Task: estimate the rev-vdW-DF2 result for CH3NC(CH2)N(ads) → CH2CN(ads) + CH3N(ads) on η2-phase CuAl(001), Al/Cu-terminated, Miller indices referred to axes b < c < a (remark: not checked against measurements).
Answer: reaction energy with each species adsorbed separately 0.61 eV

Task: estimate the optB88-vdW//rev-vdW-DF2 result for cleavage of hydrogen from surface-bound CH3C, with CH2C and H both staying adsorbed, on NiAl(100) terminated by aluminum (remark: not checked against measurements).
Answer: reaction energy with each species adsorbed separately 0.02 eV

Task: estimate the RPBE//r2SCAN+rVV10 result for the reaction O-H* + Ta(NtBu)(NEt2)3 → O-Ta(NtBu)(NEt2)2* + HNEt2 (first ligand exchange) on amorphous InGaZnO4 with 6.9 OH per nm² (1.16 nm² cell) (remark: not checked against measurements; one patch of a glass that a learned potential made).
Answer: overall reaction energy at the best site found, separated reactants to separated products -0.52 eV

Q: What does rev-vdW-DF2 give for the reaction Rh(CH2CHCHCH2)(Cp)* + O* → Rh(CH2CHCHCH2)* + cyclo[CH(O)CHCHCHCH]* on Rh(211) (remark: this method puts whole depositions too far uphill)?
A: The reaction energy with each species adsorbed separately is -0.29 eV.

Task: estimate the HSE06-D3(BJ)//r2SCAN+rVV10 result for the etch step (*O)SiF3 + HCl(g) + H2O(g) → *OH + H2O(g) + SiClF3(g) (HCl breaking the last Si-O back bond, with H2O as the proton's relay; once the site has reacted with 2 HF) on low-cristobalite SiO2(101) carrying 4.9 single silanol (≡Si–OH) sites per nm² (1.63 nm² cell) (remark: not checked against measurements).
Answer: reaction energy from separated reactants to separated products 0.53 eV, energy of the separated products relative to the separated reactants for the best site found 0.38 eV, reaction energy before product desorption (relative to isolated reactants) -0.30 eV and desorption energy E_des of both gas-phase products 0.83 eV

Q: What does rev-vdW-DF2//r2SCAN+rVV10 give for the etch step (*Ge)2GeF2 + F(g) → (*Ge)GeF3 + *Ge• (F• breaking the Ge-Ge back bond; once the site has reacted with 1 HF) on Ge(100) 2×1 with both atoms of every dimer bearing one H (1.28 nm² cell) (remark: not checked against measurements; its electronic state is in doubt)?
A: The energy of the product relative to the separated reactants is -3.47 eV.

Task: estimate the rev-vdW-DF2 result for CHCH(CH)O* → CHCHO* + CH* on Ir(100) (remark: not checked against measurements).
Answer: reaction energy with each species adsorbed separately -1.27 eV

Q: What does r2SCAN+rVV10//rev-vdW-DF2 give for the reaction Al(CH3)3* → Al(CH3)2* + CH3* on Al-terminated RuAl(100) precovered with 1.9 tmm per nm² (1.07 nm² cell, tmm: trimethylenemethane) (remark: this method puts whole depositions too far uphill)?
A: The reaction energy with each species adsorbed separately is 0.47 eV.

Task: estimate the optB88-vdW//rev-vdW-DF2 result for the reaction Hf(NH)F4* → Hf(HF)NF3* on Hf/N-terminated HfN(100) (remark: this method puts whole depositions too far uphill).
Answer: reaction energy with each species adsorbed separately 2.73 eV

Task: estimate the HSE06-D3(BJ)//r2SCAN+rVV10 result for the reaction H* + H* → H2(g) (recombinative desorption) at two bonded surface atoms (In-H and Sb-H) on otherwise uncovered (110) surface of InSb (1.80 nm² cell) (remark: not checked against measurements).
Answer: overall reaction energy, products separated -0.25 eV, reaction energy ΔE before by-product desorption, products adsorbed -0.35 eV and E_des of the gaseous product 0.10 eV

Q: What does optB88-vdW//rev-vdW-DF2 give for cleavage of hydrogen from surface-bound SiH2Br2, with SiHBr2 and H both staying adsorbed, on Mo5Si3(110) terminated by silicon (remark: not checked against measurements)?
A: The reaction energy with each species adsorbed separately is -0.85 eV.

Task: estimate the rev-vdW-DF2 result for the reaction AlCpI2* → AlCpI* + I* on Al-terminated Ni2Al3(10-11) (remark: this method puts whole depositions too far uphill; an adsorbate's ring lies on the surface, and has nearly left its metal).
Answer: reaction energy with each species adsorbed separately -0.27 eV

Q: What does RPBE//rev-vdW-DF2 give for the elementary step CH3CCH* → CH3CC* + H* on the Al/Cu-terminated θ-CuAl2(101) surface (remark: not checked against measurements)?
A: The reaction energy with each species adsorbed separately is 0.95 eV.

Q: What does rev-vdW-DF2 give for the fragmentation of surface-bound CH3N(CH3)CH2CHN(CH3)CH3 into CH3N(CH3)CHCH2 and N(CH3)2 adsorbates on NiSi(010) (Ni and Si in the terminating layer, unit cell edges b < a < c) (remark: not checked against measurements)?
A: The reaction energy with each species adsorbed separately is -0.84 eV.

Q: What does r2SCAN+rVV10//rev-vdW-DF2 give for the reaction CH3CH2OH* → CH3CHOH* + H* on Ru(0001) precovered with 3.1 Me-amd per nm² (1.59 nm² cell, Me-amd: N,N'-dimethylacetamidinate) (remark: not checked against measurements)?
A: The reaction energy with each species adsorbed separately is 0.23 eV.

Task: estimate the r2SCAN+rVV10//rev-vdW-DF2 result for the ring-opening step cyclo[CCHCH(O)CHCH]* -> CHCCHCHCHO* on the Pt(111) surface (remark: not checked against measurements).
Answer: reaction energy with each species adsorbed separately -0.57 eV

Task: estimate the r2SCAN+rVV10//rev-vdW-DF2 result for C2H4* → CH2CH* + H* on the Al-terminated D0₂₃ ZrAl3(110) surface (remark: not checked against measurements).
Answer: reaction energy with each species adsorbed separately 0.21 eV

Task: estimate the optB88-vdW//rev-vdW-DF2 result for the elementary step SiH2Cl2* → SiHCl2* + H* on the Si-terminated (10-12) surface of NbSi2 at a preadsorbed Si coverage of 13.7 nm⁻² (1.53 nm² cell) (remark: not checked against measurements; the surface itself rearranges; the layer has a lower arrangement that the search missed).
Answer: reaction energy with each species adsorbed separately -1.01 eV

Task: estimate the RPBE//rev-vdW-DF2 result for the reaction Co(Me-amd)* + H* → Co* + HMe-amd* on Co/Si-terminated CoSi2(110) (HMe-amd: N,N'-dimethylacetamidine, Me-amd: N,N'-dimethylacetamidinate) (remark: this method puts whole depositions too far uphill).
Answer: reaction energy with each species adsorbed separately -0.23 eV